DFT (PBEsol) gives orthorhombic YCu2ScTe4 (space group Cmm2, No. 35) an E_f of -0.76 eV atom⁻¹.
r²SCAN+rVV10 gives rhombohedral K4BeSb2 (space group R-3m, No. 166) a density of 2.44 g/cc, an energy above the convex hull of competing phases of 0 meV per atom and a cohesive energy of 2.36 eV atom⁻¹.
a fit to the RPA's screening (on r²SCAN's bands) gives cubic Li3SbSe4 (space group P-43m, No. 215) a screening wave vector of 1.07 Å⁻¹.
r²SCAN+rVV10 predicts that tetragonal PdPtAg2Cd4 (space group P4mm, No. 99) has a density of 11.46 g/cc, a cohesive energy of 3.03 eV atom⁻¹ and a total density of states (TDOS) at EF of 0.277 per eV per atom.
r²SCAN+rVV10 gives tetragonal RbCuZnS2 (space group I-4m2, No. 119) an E_f of -0.92 eV atom⁻¹.
r2SCAN meta-GGA predicts that trigonal Zr3Ti3B2S4 (space group P3m1, No. 156) has a net magnetization of 0.00 μB/atom.
an optimally tuned hybrid (PBE-based) predicts that rhombohedral Mg2AlTaO6 (space group R3, No. 146) has a SR exact-exchange weight from optimal tuning of 31.2 % and a spread of the Wannier function used for tuning of 0.94 Å².
r2SCAN meta-GGA gives orthorhombic Cs2Ga2GeAs4 (space group Ima2, No. 46) an E_f of -0.50 eV atom⁻¹.
r2SCAN meta-GGA gives orthorhombic CaAuGa (space group Pnma, No. 62) a density of 8.01 g/cc, an energy above the convex hull of competing phases of 7 meV per atom, a cohesive energy of 3.55 eV atom⁻¹ and a total density of states (TDOS) at EF of 0.41 per eV per atom.
r2SCAN meta-GGA gives hexagonal Ba5CdGe3 (space group P63/mcm, No. 193) a density of 5.19 g/cc, an energy above the convex hull of competing phases of 168 meV per atom, a cohesive energy of 3.00 eV atom⁻¹ and a total density of states (TDOS) at EF of 0.88 per eV per atom.
DFT (PBE) predicts that rhombohedral YInS2 (space group R-3m, No. 166) has a net magnetization of 0.00 μB/atom.
r2SCAN meta-GGA gives tetragonal K3Sn2I7 (space group I4/mmm, No. 139) a volume of 48.0 Å^3/atom.